| crystal | symmetry | method | result |
|---|---|---|---|
| monoclinic CaCoCrVSe6 | Cm, monoclinic | DFT (r2SCAN) | density 4.89 g/cm³; energy above competing phases 71 meV/atom; cohesive energy 3.97 eV/atom; states at Fermi level 0.38 per eV per atom |
| CuWF8 | P-1 | r²SCAN+rVV10 | density 4.74 g/cm³; energy above competing phases 49 meV/atom; cohesive energy 4.50 eV/atom |
| tetragonal ScOsO4 | P-421m, tetragonal | DFT (r2SCAN) | density 7.26 g/cm³; energy above competing phases -18 meV/atom; cohesive energy 6.18 eV/atom |
| tetragonal Fe7Al8 | P4/mmm, tetragonal | DFT (r2SCAN) | density 5.11 g/cm³; energy above competing phases 60 meV/atom; cohesive energy 4.28 eV/atom; states at Fermi level 0.57 per eV per atom |
| SrNb | Pbcm | DFT (r2SCAN) | density 4.22 g/cm³; cohesive energy 4.00 eV/atom; states at Fermi level 0.773 per eV per atom |
| SbB2CO6 | P1 | r²SCAN+rVV10 | density 3.38 g/cm³; energy above competing phases 78 meV/atom; cohesive energy 5.92 eV/atom; states at Fermi level 0.05 per eV per atom |
| ScCr2Co | R3m | DFT (r2SCAN) | density 5.96 g/cm³; energy above competing phases 104 meV/atom; cohesive energy 3.98 eV/atom; states at Fermi level 0.30 per eV per atom |
| ThAu2P2 | P-3m1 | DFT (r2SCAN) | density 10.96 g/cm³; energy above competing phases 56 meV/atom; cohesive energy 4.66 eV/atom |
| tetragonal ThMn4Al8 | I4/mmm, tetragonal | DFT (r2SCAN) | density 5.33 g/cm³; energy above competing phases -4 meV/atom; cohesive energy 4.01 eV/atom; states at Fermi level 0.44 per eV per atom |
| tetragonal Nb2Fe | P4/mmm, tetragonal | DFT (r2SCAN) | density 8.42 g/cm³; energy above competing phases 88 meV/atom; cohesive energy 5.78 eV/atom; states at Fermi level 0.69 per eV per atom |
| tetragonal Sr2ScCrAsO3 | P4/nmm, tetragonal | DFT (r2SCAN) | density 4.92 g/cm³; energy above competing phases -6 meV/atom; cohesive energy 5.40 eV/atom; states at Fermi level 0.23 per eV per atom |
| monoclinic TiSn2O4 | C2/m, monoclinic | DFT (r2SCAN) | density 5.11 g/cm³; energy above competing phases 100 meV/atom; cohesive energy 5.35 eV/atom |